Simulation summary

Formula & Symmetry & System & Method & Remark & Result \\
\hline
tetragonal SrCuO$_{2}$ & - & As$_{Cu}$ defect, 1 in 8 & DFT-r2SCAN & - & cell length a 3.921 Å; c 3.457 Å; ⟨d⟩ from the doped site to its 4 NNs 1.931 Å; volumetric strain based on volume per atom 1.084 % \\
C1 N7 Nb3 Ti5 & Cm & W$_{Nb}$ defect (site 2 of 2), 1 in 6 & TM & doubtful: it includes the strain energy of another functional's geometry & substitutional energy 2.01 eV \\